Simulation summary

## Cs₂Co₂O₅ [C2/m]
r2SCAN+U results
lead of parallel spins over the best other order: -466.2 meV per magnetic atom

## Cu₂ZnO₃ [F222]
r2SCAN+rVV10 results
lead of parallel spins over the best other order: -26 meV per magnetic atom

## LaAc3Fe4O12 [P42/nmc]
r2SCAN+U results
lead of parallel spins over the best other order: -263 meV per magnetic atom

## Mn₅Ge₃N₈ [P4̄]
DFT-r2SCAN results
lead of parallel spins over the best other order: -260 meV per magnetic atom